DFT results

In2KTlO2 (Cm) by DFT (r2SCAN) -> V/N 23 A^3/atom
gamma-N, at 1 GPa by PET-MAD-S 1.6+D3(BJ) (machine-learned potential) -> V/N 18 A^3/atom
CClF3 (Cmc21), at 4 GPa by r²SCAN+D3(BJ) -> V/N 13 A^3/atom
CdBi2S4 (R-3m) by rev-vdW-DF2 -> V/N 24 A^3/atom
Re2W2S5Te3 (P3m1), -1% biaxial strain in the (0001) plane by rev-vdW-DF2 -> V/N 20 A^3/atom
IrAg2Br6 (Fm-3m) by AM05 -> V/N 27 A^3/atom
AlSn3La12 (P4/mmm) by r²SCAN+SOC -> V/N 32 A^3/atom
InSbTe2 (R3m) by DFT-LDA -> V/N 31 A^3/atom
In2S2Te (R3m), -0.75% uniaxial strain along [0001] by rev-vdW-DF2 -> V/N 25 A^3/atom
AlScCs2C4O12 (P-1) by DFT (r2SCAN) -> V/N 14 A^3/atom
YSc4Ir5 (P4/mmm) by BEEF-vdW -> V/N 18 A^3/atom
HgPbSn4Se6 (C2/m) by DFT (r2SCAN) -> V/N 27 A^3/atom
LaCo2B2 (I4/mmm), -1.5% uniaxial strain along [001] by PET-MAD-S 1.6 (machine-learned potential) -> V/N 13 A^3/atom
CuWS4 (P2/c), at 4 GPa by r²SCAN+SOC -> V/N 17 A^3/atom
Pb2GeHgTe4 (Cmmm) by DFT (PBEsol) -> V/N 30 A^3/atom
WAs2 (Cmc21) by DFT (r2SCAN) -> V/N 17 A^3/atom